{"compound": "a-SiO2 (4.1 OH/nm²)", "system": "reaction O-[C3H9Si]* + MoCp2H2 → O-MoH(C5H5)2* + [C3H9Si]H (MoCp2H2 = bis(cyclopentadienyl)dihydridomolybdenum) at a full inhibitor layer of (dimethylamino)trimethylsilane (bound by SiMe3(NMe2) + H* → SiC3H9* + C2H7N; 2.8 per nm²), less one molecule per cell,, slab cell with a surface area of 1.45 nm²", "method": "r2SCAN+rVV10", "remark": "not checked against measurements; from a constrained structure, not a true saddle; one patch of a glass that a learned potential made; the slab has a lower form", "transition-state energy (relative to the separated reactants) [eV]": 2.53, "activation barrier (from the adsorbed state) [eV]": 3.23}